DFT results

Within BEEF-vdW, ordered Ga$_{0.75}$Al$_{0.25}$As (space group No. 25) is found to have an average volume per atom of 24.0 Å³/atom.
ordered Hf$_{0.5}$Zr$_{0.5}$S$_2$ (space group No. 164) (2/2 SL) was studied in r²SCAN+D3(BJ), where its average volume per atom equals 22.4 Å³/atom.
Within MACE-MPA-0 (machine-learned potential), CrRbF$_6$ (space group No. 148) ((0001) plane strained biaxially by -2.4%) is found to have an average volume per atom of 18.6 Å³/atom.
Within rev-vdW-DF2, YLuF2Cl4 (space group C2) is found to have an average volume per atom of 19.8 Å³/atom.
Within LDA, ordered In$_{0.25}$Ga$_{0.75}$As$_{0.5}$Sb$_{0.25}$P$_{0.25}$ (space group No. 6) is found to have an average volume per atom of 24.2 Å³/atom.
NiRu$_3$Mo$_2$ (space group No. 187) was studied in SevenNet-l3i5 (machine-learned potential), where its average volume per atom equals 14.1 Å³/atom.
Within r2SCAN, ordered Mg$_{0.4}$Zn$_{0.6}$Se$_{0.8}$Te$_{0.2}$ (space group No. 160) is found to have an average volume per atom of 25.4 Å³/atom.
Within PET-OMat-S (machine-learned potential), ZnHg3SeTe3 (space group R3m) is found to have an average volume per atom of 33.5 Å³/atom.